Relaxed structures from a DFT study of an adatom of Cl on free-standing monolayer MoS2 (2H) under 2% biaxial compression

They can include metastable forms and reference structures, such as a clean host or a free molecule. Learned potentials proposed many of the starting structures, and made any amorphous part.

A slab (ClMo36S72, net moment 1 μB), relaxed in rev-vdW-DF2:
109
Lattice="18.6397 0 0 -9.3199 16.1425 0 0 0 19" pbc="T T F"
S -0.001 1.797 6.722
S 3.108 1.797 6.722
S 6.214 1.794 6.725
S 9.32 1.794 6.726
S 12.426 1.794 6.725
S 15.532 1.794 6.725
S -1.554 4.486 6.725
S 1.553 4.485 6.727
S 4.66 4.486 6.725
S 7.767 4.484 6.726
S 10.873 4.484 6.726
S 13.979 4.484 6.725
S -3.106 7.175 6.726
S 0 7.175 6.727
S 3.106 7.175 6.727
S 6.213 7.175 6.726
S 9.32 7.174 6.725
S 12.427 7.174 6.725
S -4.658 9.864 6.725
S -1.553 9.865 6.727
S 1.553 9.865 6.728
S 4.659 9.865 6.727
S 7.765 9.864 6.725
S 10.873 9.864 6.725
S -6.211 12.553 6.722
S -3.106 12.555 6.727
S 0 12.555 6.727
S 3.106 12.555 6.727
S 6.213 12.555 6.726
S 9.318 12.553 6.722
S -7.766 15.246 6.717
S -4.657 15.245 6.722
S -1.551 15.245 6.725
S 1.553 15.245 6.726
S 4.658 15.245 6.725
S 7.763 15.245 6.722
Mo 3.113 0.003 8.311
Mo 6.217 0 8.314
Mo 9.32 0 8.315
Mo 12.426 0 8.315
Mo 15.53 0 8.314
Mo 18.634 0.003 8.311
Mo -1.555 2.693 8.314
Mo 1.553 2.689 8.314
Mo 4.661 2.693 8.314
Mo 7.767 2.691 8.315
Mo 10.873 2.69 8.315
Mo 13.979 2.691 8.315
Mo -3.107 5.381 8.315
Mo 0 5.381 8.316
Mo 3.107 5.381 8.316
Mo 6.214 5.381 8.315
Mo 9.32 5.381 8.315
Mo 12.426 5.381 8.315
Mo -4.66 8.07 8.315
Mo -1.553 8.071 8.317
Mo 1.553 8.071 8.317
Mo 4.66 8.071 8.317
Mo 7.767 8.07 8.315
Mo 10.873 8.07 8.315
Mo -6.211 10.759 8.314
Mo -3.107 10.761 8.316
Mo 0 10.762 8.317
Mo 3.107 10.762 8.317
Mo 6.213 10.761 8.316
Mo 9.318 10.759 8.314
Mo 10.873 13.445 8.311
Mo -4.661 13.452 8.314
Mo -1.553 13.452 8.316
Mo 1.553 13.452 8.317
Mo 4.659 13.452 8.316
Mo 7.767 13.452 8.314
S -7.767 15.245 9.85
S -0.003 1.8 9.905
S 3.11 1.8 9.905
S 6.214 1.794 9.904
S 9.32 1.794 9.905
S 12.426 1.794 9.905
S 15.532 1.794 9.904
S -1.554 4.486 9.906
S 1.553 4.483 9.905
S 4.661 4.486 9.906
S 7.767 4.484 9.905
S 10.873 4.484 9.905
S 13.979 4.484 9.905
S -3.107 7.174 9.906
S 0 7.174 9.906
S 3.107 7.174 9.906
S 6.214 7.174 9.906
S 9.32 7.174 9.905
S 12.426 7.174 9.905
S -4.659 9.863 9.905
S -1.554 9.865 9.906
S 1.553 9.865 9.907
S 4.66 9.865 9.906
S 7.766 9.863 9.905
S 10.873 9.864 9.904
S -6.21 12.549 9.905
S 9.316 12.549 9.905
S -3.107 12.556 9.905
S 0 12.555 9.906
S 3.107 12.555 9.906
S 6.214 12.556 9.905
S -4.653 15.246 9.905
S -1.551 15.246 9.906
S 1.553 15.246 9.905
S 4.658 15.246 9.905
S 7.76 15.246 9.905
Cl -7.765 15.239 12.283

A slab (ClMo36S72, charge -1), relaxed in rev-vdW-DF2:
109
Lattice="18.6397 0 0 -9.3199 16.1425 0 0 0 19" pbc="T T F"
S 0.004 1.795 6.702
S 3.107 1.786 6.711
S 6.209 1.794 6.702
S 9.318 1.792 6.704
S 12.426 1.792 6.704
S 15.535 1.793 6.703
S -1.551 4.485 6.705
S 1.556 4.482 6.709
S 4.657 4.482 6.709
S 7.764 4.485 6.705
S 10.872 4.485 6.704
S 13.981 4.485 6.704
S -3.104 7.176 6.706
S 0.002 7.176 6.709
S 3.106 7.175 6.711
S 6.211 7.175 6.709
S 9.317 7.176 6.705
S 12.426 7.177 6.704
S -4.657 9.868 6.703
S -1.553 9.868 6.71
S 1.553 9.865 6.711
S 4.659 9.865 6.711
S 7.766 9.868 6.71
S 10.87 9.868 6.703
S -6.213 12.565 6.706
S -3.112 12.558 6.713
S -0.003 12.554 6.711
S 3.106 12.553 6.71
S 6.216 12.554 6.71
S 9.326 12.559 6.712
S -7.759 15.241 6.705
S -4.668 15.241 6.706
S -1.555 15.241 6.703
S 1.553 15.242 6.706
S 4.66 15.242 6.705
S 7.768 15.241 6.702
Mo 15.534 -0.001 8.291
Mo -1.551 2.69 8.291
Mo 1.554 2.688 8.297
Mo 4.659 2.688 8.297
Mo 7.764 2.69 8.292
Mo 10.872 2.69 8.292
Mo 13.98 2.69 8.292
Mo -3.105 5.382 8.294
Mo 0.001 5.381 8.297
Mo 3.106 5.381 8.299
Mo 6.212 5.381 8.297
Mo 9.318 5.382 8.294
Mo 12.426 5.382 8.292
Mo -4.66 8.073 8.292
Mo -1.553 8.072 8.298
Mo 1.554 8.071 8.3
Mo 4.659 8.071 8.3
Mo 7.766 8.073 8.297
Mo 10.872 8.073 8.292
Mo -6.214 10.767 8.284
Mo -3.108 10.763 8.299
Mo 0 10.761 8.301
Mo 3.106 10.761 8.3
Mo 6.213 10.762 8.3
Mo 9.321 10.764 8.298
Mo -7.759 13.457 8.307
Mo -4.668 13.457 8.307
Mo -1.556 13.452 8.299
Mo 1.552 13.451 8.298
Mo 4.661 13.451 8.297
Mo 7.769 13.453 8.298
Mo -9.315 16.14 8.283
Mo -6.214 16.133 8.307
Mo -3.112 16.14 8.284
Mo -0.002 16.141 8.292
Mo 3.106 16.141 8.294
S 0.002 1.786 9.882
S 3.106 1.788 9.892
S 6.211 1.786 9.883
S 9.317 1.792 9.88
S 12.426 1.794 9.881
S 15.535 1.792 9.88
S -1.553 4.481 9.883
S 1.553 4.481 9.887
S 4.66 4.48 9.887
S 7.766 4.481 9.883
S 10.873 4.484 9.881
S 13.98 4.484 9.881
S -3.109 7.176 9.884
S -0.001 7.173 9.887
S 3.107 7.174 9.89
S 6.214 7.174 9.887
S 9.322 7.176 9.884
S 12.426 7.177 9.88
S -4.666 9.87 9.883
S -1.556 9.866 9.888
S 1.553 9.865 9.89
S 4.66 9.865 9.89
S 7.769 9.867 9.887
S 10.879 9.871 9.883
S -6.213 12.56 9.904
S -3.112 12.558 9.893
S -0.003 12.557 9.888
S 3.107 12.556 9.888
S 6.216 12.557 9.887
S 9.324 12.558 9.893
S -7.764 15.244 9.904
S -4.664 15.244 9.904
S -1.561 15.248 9.883
S 1.551 15.247 9.884
S 4.663 15.247 9.884
S 7.774 15.248 9.882
Cl -6.215 14.353 12.298
